PET-MAD-S 1.6 (machine-learned potential) run on Mg₄Pt₂Ag (space group R3̄m, No. 166) finished: heat of formation = -0.65 eV/atom
r2SCAN run on Nb₃Si₅C₈ (space group P3m1, No. 156) finished: heat of formation = -0.04 eV/atom
PET-OMat-S+D3(BJ) (machine-learned potential) run on BiSb3S2Se2Te2 (space group Pm) finished: heat of formation = -0.28 eV/atom
SCAN+rVV10 run on Sn₆SSe₅ (space group C2/m, No. 12) (remark: doubtful: it includes the strain energy of another functional's geometry) finished: heat of formation = -0.38 eV/atom
PBEsol run on LaRuIn₄ (space group Pmma, No. 51) finished: heat of formation = -0.37 eV/atom
r2SCAN+SOC run on WSTe (space group F4̄3m, No. 216) (remark: doubtful: it includes the strain energy of another functional's geometry) finished: heat of formation = -0.44 eV/atom
r2SCAN run on orthorhombic CoSe2 (space group Pnnm) finished: heat of formation = -0.27 eV/atom; vs expt.: CoSe2 (phase not stated): formation enthalpy -118.4 kJ/mol (298.15 K, direct synthesis calorimetry)
HSE06 run on Fe₅Ir (space group P4/mmm, No. 123) (remark: doubtful: it includes the strain energy of another functional's geometry) finished: heat of formation = -0.17 eV/atom